Computed values

crystal & case & functional & remark & E_pot − E_pot(slab at rest, projectile at ∞) [eV] \\
\hline
α-quartz SiO2(0001) bearing 9.7 nm⁻² geminal silanols, OH-to-Cl exchanged at 6.3 nm⁻² & one impact of a neutral 50 eV Ar atom, incident along the normal, aimed at a point 0.1 Å from the highest Si atom, on a line that passes 1.97 Å from Cl 2.7 Å above the top and 1.32 Å from H 1.7 Å above the top, slab at 0 K, at the moment of the greatest force on the projectile & PBEsol on r2SCAN geometries & not checked against measurements; one trajectory, not a mean & 20.46 \\
clean Si(100)-p(2×2) with buckled dimers & one impact of a neutral 25 eV Kr atom, perpendicular impact, aimed 1.79 Å laterally from a surface Si at the very top and 0.84 Å from a deeper Si 1.4 Å beneath the top, 0 K slab, at the instant of greatest force on the projectile & RPBE on r2SCAN geometries & not checked against measurements; one trajectory, not a mean & 8.08 \\